anosovite-type N5Ta3, Na at an interstitial site (Na_i), μi = μi(pure element) for every species / HSE06 (remark: a lower state may be missing; not checked against measurements) / energy of defect formation with the Fermi level at the gap centre -1.36 eV / favoured charge state with the Fermi energy at the middle of the band gap 1 e / formation energy at the VBM for charge state +1 -2.50 eV
P2Ru2Y (space group I4/mmm), cell and coordinates from the r²SCAN meta-GGA / PBEsol + Boltzmann transport with a constant relaxation time (remark: the same calculation in r2SCAN missed its lab check on Hall coefficients for a constant mean free path) / ordinary RH (B ∥ a, B → 0, 295 K) 5.05 ×10⁻¹⁰ m³/C / low-field ordinary RH (295 K, H ∥ c) 2.46 ×10⁻¹⁰ m³/C / orientationally averaged weak-field ordinary Hall coefficient at 295 K 4.18 ×10⁻¹⁰ m³/C
Si–N bond cleavage by F⁻ in the silicon nitride cluster model Si(NH2)2F-NHSiH3 in aqueous solution, explicit solvation by 6 further H2O, 1 mol dm⁻³ etchant, associative mechanism as an alternative to the lowest route found / LC-ωPBE-D3(BJ)/SMD//B3LYP-D4 (remark: this method missed its lab check; ωB97M-V's Si-N barriers are far below those from measured etch rates) / largest free energy barrier at 25 °C measured from the reactants or any preceding minimum 65.3 kJ mol⁻¹
amorphous oxide of In and Zn in the atomic ratio 2:1, In atom (bonded to 5 O; 3.51 Å from the defect) at an O vacancy (charge +2; the missing O was bonded to 3 In; nearest metals In at 2.1 Å, In at 2.6 Å, In at 3.4 Å, In at 3.5 Å and In at 3.5 Å) / LAK on r²SCAN geometries (remark: such values missed their lab check, which had only other elements; a learned potential made the glass) / nuclear quadrupole interaction constant C_Q(¹¹⁵In) 179 MHz
Pd adatom on a free-standing h-BN monolayer with a 21.8° 5-7 grain boundary with N-N bonds / r²SCAN+rVV10 (remark: not checked against measurements) / through-layer migration barrier for an atom landing on the upper face, relative to its landing site 3.11 eV / penetration barrier from below, relative to the landing site 3.10 eV
diamond (C), Co at an interstitial site (Co_i) / HSE06 (remark: a lower state may be missing; a further charge may be stable; this method missed its lab check) / maximum stable charge state, q_max 1 e / lowest stable defect charge state -1 e
gas-phase dissociation GaMe(OMe)2 → Ga(OMe)2 + CH3 / r²SCAN-D4//ωB97X-D3(BJ) (remark: not checked against measurements) / bond dissociation energy D_0 2.95 eV
cubic zinc-blende AlN with 4.17% of the cations substituted by Mg and 4.17% by Sn, zero external stress, random alloy modelled by one Al44Mg2Sn2N48 SQS / PBEsol (remark: the same calculation in HSE06 missed its lab check) / theoretical band gap (counting any defect levels) 2.25 eV
gaseous TaF2Cl3, name: trichlorodifluorotantalum / ωB97M-V without VV10//ωB97X-D3(BJ) (remark: not checked against measurements) / static electronic polarizability (αxx + αyy + αzz)/3 12.6 Å³
cubic AsB (space group F-43m), P-for-B substitution (P_B), defects of charge +2 at 1 × 10²⁰ cm⁻³, no scattering by free electrons or holes / HSE06 (partly with r²SCAN force constants) + T-matrix and Boltzmann transport (remark: the same calculation in r2SCAN missed its lab check on dopants that give free carriers; from a small supercell, whose images affect the defect strongly) / κph at T = 200 K 409 W/m·K / κph at T = 400 K 256 W/m·K / κph at T = 600 K 191 W/m·K
EtNH2 adsorbed on bare CoSi2(111), ending in a Si-Co-Si trilayer, not dissociated, surface concentration 0.91E14 cm-2 / rev-vdW-DF2 / shortest N(adsorbate)-Si(surface) bond length 1.96 Å
non-crystalline In–Ga–Zn oxide with [In]:[Ga]:[Zn] = 10:1:1, O atom (neighbours Zn at 1.99 Å (which has 4 O), Zn at 2.07 Å (5 O), In at 2.13 Å (4 O), In at 2.16 Å (4 O); 2.43 Å from the defect) at an O vacancy (charge 0; the missing O was bonded to 4 In; nearest metals In at 2.0 Å, In at 2.0 Å, In at 2.5 Å, In at 3.0 Å and Zn at 3.4 Å) / HSE06 on r²SCAN geometries (remark: such values missed their lab check; a learned potential made the glass; it may ionize in a larger cell) / C_Q(¹⁷O) 1.71 MHz / EFG tensor asymmetry 0.24
the aqueous conversion of [Cu(C2O4)(H2O)4] (octahedral, doublet, ligand bound by 2 carboxyl O) to [Cu(C2O4)(H2O)2] (square planar, doublet, ligand bound by 2 carboxyl O), balanced by liquid water; ligand, in any protonation state: oxalate / ωB97M-V/SMD//B3LYP-D4 with no outer waters (remark: not checked against measurements) / ΔG°(25 °C) 5.0 kJ mol⁻¹
gas-phase oxygen transfer Ru(tmm)(CO)2 + N2O → RuO(tmm)(CO)2 + N2, tmm: trimethylenemethane / transition-state theory with Eckart tunneling on ωB97M-V//ωB97X-D3(BJ) (remark: this method missed its lab check on rates; needs a change of spin, so may be far slower) / log10 of the fraction of collisions leading to reaction at 100 °C (singlet path, high-pressure limit) -19.8 / log10 of the fraction of collisions leading to reaction at 200 °C (singlet path, high-pressure limit) -16.4 / log10 of the fraction of collisions leading to reaction at 300 °C (singlet path, high-pressure limit) -14.1 / log10 of the fraction of collisions leading to reaction at 400 °C (singlet path, high-pressure limit) -12.5
an isolated pair of neutral Tc and W atoms, lowest electronic state found, head-on collision, by centre-of-mass energy / scalar-relativistic CCSD(T) (remark: not checked against measurements; lacks spin-orbit coupling, which matters here; less sure, as one determinant describes the pair poorly) / minimum approach distance at an energy of 1 eV 1.635 Å
gas-phase oxygen atom transfer reaction Ru(C6H6) + N2O → RuO(C6H6) + N2 / transition-state theory with Eckart tunneling on ωB97M-V//ωB97X-D3(BJ) (ωB97X-V for some structures) (remark: this method missed its lab check on rates; needs a change of spin, so may be far slower; overstated, as the saddle lies below the reactants; a path in another spin may be far faster) / log10(k∞/cm³ molecule⁻¹ s⁻¹) at 100 °C on the singlet surface -14.0 / log10(k∞/cm³ molecule⁻¹ s⁻¹) at 200 °C on the singlet surface -14.0 / log10(k∞/cm³ molecule⁻¹ s⁻¹) at 300 °C on the singlet surface -14.0 / log10(k∞/cm³ molecule⁻¹ s⁻¹) at 400 °C on the singlet surface -13.9
the aqueous oxidation of the Ge-H bond of GeH(GeH3)2-H (a cluster model of germanium) by H2SO5, 3 further explicit waters, etchant at 1 mol/L, its parts already together, one-step oxidation / ωB97M-V/C-PCM//B3LYP-D4 (remark: this method missed its lab check) / G(reactant complex) − G(separated reactants) at 25 °C 38.0 kJ mol⁻¹ / ΔGPC relative to isolated reactants (T = 25 °C) -359.9 kJ mol⁻¹
GaSe monolayer, free-standing, with one top-side Se point vacancy and one Sb atom / RPBE on r²SCAN+rVV10 geometries (remark: not checked against measurements; may not be converged) / through-layer migration barrier for an atom landing on the upper face, relative to its landing site 2.97 eV / penetration barrier from below, relative to the landing site 0.82 eV
gas-phase reaction Al(dmap)Cl2 → AlHCl2 + CH3N(CH3)CH2C(CH3)O, dmap: 1-dimethylamino-2-propoxide / RPBE//PBE0-D3(BJ) (remark: not checked against measurements) / heat of reaction, ΔH, at 298 K 230.8 kJ mol⁻¹
reaction Ti(C6H6)2(g) + 2 SiH4(g) → TiSi2(s) + 2 C6H6(g) + 4 H2(g), per Ti(C6H6)2 consumed / RPBE//rev-vdW-DF2 (remark: this method missed its lab check, putting depositions too far uphill) / electronic reaction energy ΔEr -2.01 eV / reaction free energy at 200 °C with each gas at 1 bar -3.69 eV / reaction free energy at 300 °C with each gas at 1 bar -4.01 eV / reaction free energy at 400 °C with each gas at 1 bar -4.35 eV
Sn single atom + V_S(top) in free-standing 1T-HfS2 monolayer, landing site when arriving from above, periodic 47-atom sheet / HSE06+rVV10 on r²SCAN+rVV10 geometries (remark: the spin state depends on the k-mesh) / highest occupied eigenvalue aligned to the electrostatic vacuum potential on the atom's side -4.99 eV / LUMO energy referenced to vacuum at the atom-bearing face -4.70 eV
bare alpha-Al2O3 (0001), surface Al atom (bonded to 3 O, and to I of the adsorbate; 0.3 Å above the adsorbate-free surface's top heavy atom) beside intact adsorbed SiH2I2, adsorption density 0.73 nm⁻² / r²SCAN ΔSCF on r²SCAN+rVV10 geometries (remark: its lab check passed, but had no case like this; its calibration, in a metal, may not carry over; at best metastable, as a reacted form is lower) / Al 2p3/2 XPS binding energy referred to the vacuum level of the surface before adsorption and calibrated to a single measured peak 78.83 eV
Sr:ZrO2 in the antipolar Pbca phase, 3.12 cation% Sr, with compensating V_O on 1.56% of O sites, epitaxially strained to the (111) plane of the polar phase at +2% biaxial strain, in its own lowest-energy orientation, single Zr31SrO63 SQS / r²SCAN+rVV10 (remark: not checked against measurements) / total energy relative to the ferroelectric orthorhombic (Pca2_1) film -2.0 meV per formula unit
tetragonal P42/nmc phase of ZrO2 with 4.69% of the O sublattice left vacant without charge compensation, no external stress, supercell composition Zr32O61 / HSE06 (remark: not checked against measurements) / theoretical band gap (counting any defect levels) 1.77 eV
α-cristobalite SiO2(101) with 4.9 single silanols per nm², N atom (in C4H12N2Si; bonded to 2 C and Si; accepting an H bond from O) of the adsorbed product of the step O-SiH(NMe2)2* + H → O-Si(NMe2)2* + H2 (earlier: SiH(NMe2)3 binds at O-H and loses NMe2 as HNMe2), coverage 0.61 per nm² / PBEsol ΔSCF on r²SCAN+rVV10 geometries (remark: not checked against measurements; the product may have lower forms) / chemical shift ΔEb of the N 1s core level relative to N with 2 C and one Si as bonded neighbours in an isolated HSi(NMe2)3 molecule 0.65 eV
gaseous 1,4-C6H4F2, name: 1,4-difluorobenzene / ωB97X-D3(BJ) / vibrational zero-point energy 2.312 eV
SrTiO3–CaZrO3 perovskite superlattice with (111) orientation, 3 and 1 cation planes in turn, stress-free, space group R3, pseudocubic axes a ≤ b ≤ c / r²SCAN+rVV10 (remark: this method missed its lab check; the cell is polar, so this may be a frozen ferroelectric's response; omits the quantum motion that keeps real SrTiO3 non-polar) / wavenumber of the soft transverse optical phonon polarised along a 173 cm^-1 / soft-mode frequency along the b axis 173 cm^-1 / soft phonon frequency for polarization along c 173 cm^-1 / fraction of the a-axis ionic permittivity due to the soft mode 0.27 / soft-mode dielectric strength normalised to the sum over all polar phonons (E ∥ b) 0.28 / c-axis soft-mode contribution normalized to the c-axis ionic dielectric constant 0.15
the reaction SiCH3* → CH3* + Si* on Mo(110) precovered with 12.5 C per nm², 1.12 nm² cell / rev-vdW-DF2 (remark: not checked against measurements; the surface itself rearranges; the layer rearranges into a lower form than its reference; an adsorbed state may be short-lived; the layer has a lower arrangement that the search missed; may include a further rebuilding of the surface) / ΔEr (each adsorbed species calculated separately) -0.50 eV
the aqueous cleavage of the Si-Si bond of SiF2-Si on an edge of a ten-atom cage cut from silicon and capped with H, as on a (100) face (a cluster model of silicon) by HF2⁻, 3 further explicit waters, etchant at 1 mol/L, associative path / ωB97M-V/SMD//B3LYP-D4 (remark: this method missed its lab check; no saddle was found, so a constrained structure stands in for it) / G(TS2) − G(separated reactants) for the Si–Si bond-breaking step at 25 °C 35.8 kJ mol⁻¹
gaseous CuCp(CO), name: carbonyl(cyclopentadienyl)copper / ωB97M-V without VV10//ωB97X-D3(BJ) (remark: not checked against measurements) / static electronic polarizability (αxx + αyy + αzz)/3 14.1 Å³
SO2 adsorbed on Ru(0001), with a full layer of H in fcc hollows, coverage 0.99 per nm², intact / rev-vdW-DF2 (remark: a bond of the surface opens) / shortest S(adsorbate)-Ru(surface) bond length 2.32 Å
vacancy-compensated Sr-doped HfO2 (monoclinic, P21/c) with 3.12% Sr on cation sites and 1.56% vacancies on O sites, epitaxially strained to the (001) plane of the polar phase at -3% biaxial strain, in its own lowest-energy orientation, single Hf31SrO63 SQS / HSE06 on r²SCAN+rVV10 geometries (remark: not checked against measurements) / theoretical band gap (counting any defect levels) 5.51 eV